r2SCAN+U+rVV10 gives monoclinic CrCl3 a vibrational free energy (50 K) of 40 meV/atom, a vibrational free energy (100 K) of 37 meV/atom, a vibrational free energy (200 K) of 23 meV/atom, a vibrational free energy (298 K) of -2 meV/atom, a vibrational free energy (600 K) of -119 meV/atom and a vibrational free energy (1000 K) of -332 meV/atom.